Simulation summary

Formula; Symmetry; Functional; Result
lanthanum zinc oxide La2ZnO4; Pnma; r²SCAN shifted to the HSE06 gap; "refractive index at long wavelengths 1.91; electronic permittivity 3.67; refractive index at 589 nm 1.95; birefringence at long wavelengths 0.021; birefringence at 589 nm 0.021; Abbe number 34"
lead mercury uranium oxide PbHg2UO6; R-3; r²SCAN shifted to the HSE06 gap; "refractive index at long wavelengths 2.35; electronic permittivity 5.51; refractive index at 589 nm 2.47; birefringence at long wavelengths 0.106; birefringence at 589 nm 0.111; Abbe number 13"
MgGa2SiN4; I-42m; r²SCAN shifted to the HSE06 gap; "refractive index at long wavelengths 2.11; electronic permittivity 4.45; refractive index at 589 nm 2.16; birefringence at long wavelengths 0.018; birefringence at 589 nm 0.021; Abbe number 34"
CsYP2Se5S2; C2; r²SCAN+rVV10 shifted to the HSE06 gap; "refractive index at long wavelengths 2.31; electronic permittivity 5.35; refractive index at 589 nm 2.48; birefringence at long wavelengths 0.110; birefringence at 589 nm 0.193; onset of direct absorption at 1 per μm 2.67 eV"